ωB97X-D3(BJ) gives the product complex of the gas-phase ligand exchange Rh(C2H4)2(acac) + AlCl3 → Rh(C2H4)2Cl + Al(acac)Cl2 (singlet; acac: acetylacetonate) a r_Rh–O (bond cleaved in the reaction) of 4.59 Å, a MBO of the Rh–O bond that breaks in the reaction of 0.00, a r_Al–Cl (bond cleaved in the reaction) of 2.33 Å, a MBO of the Al–Cl bond that breaks in the reaction of 0.60, a Rh–Cl separation for the bond created by the reaction of 2.38 Å and a Mayer bond order (MBO) of the Rh–Cl bond created during the reaction of 0.54.